| formula | symmetry | system | functional | remark | result |
|---|---|---|---|---|---|
| Sc3AgAl3Ge2 (10-10) surface | P-62m, No. 189 | 11.7 Å slab | r2SCAN+D3(BJ) | - | density of states N(E) averaged over approximately EF ± 0.2 eV 0.484 states/eV per atom |
| Sc2GeO5 | C2/c | neutral O vacancy (site 5 of 8), 48-atom cell, from the pure elements | optB88-vdW | doubtful: it includes the strain energy of another functional's geometry | formation energy E_f 4.17 eV |
| orthorhombic gersdorffite (NiAsS) | - | (100) slab, 11.2 Å slab | r2SCAN+SOC | - | density of states N(E) averaged over approximately EF ± 0.2 eV 0.454 states/eV per atom |
| PbSn2Te3 | Immm, No. 71 | - | rev-vdW-DF2 | - | calculated Eg 0.19 eV |
| Ta3Te2 | I4/mmm, No. 139 | - | rMS-RPBEl | - | density of states N(E) averaged over approximately EF ± 0.4 eV 0.562 states/eV per atom |
| HfRuRhIn | F-43m, No. 216 | Rh_{Hf} (q = 0) defect, 32-site supercell, all Δμ = 0 relative to the elemental phases | HSE06 | doubtful: it includes the strain energy of another functional's geometry | formation energy E_f 3.52 eV |
| ordered GaAs0.125Sb0.875 | Amm2, No. 38 | As_{i} (q = 0) defect, 32-site supercell, all Δμ = 0 relative to the elemental phases | r2SCAN+D3(BJ)-ATM | doubtful: it includes the strain energy of another functional's geometry | formation energy E_f 2.47 eV |
| La5As4Bi (110) surface | I4/mmm, No. 139 | 9.3 Å slab | r2SCAN | - | avg. NN distance rNN 3.058 angstrom; film thickness (nucleus to nucleus) 6.851 angstrom; shortest interatomic distance 3.006 angstrom |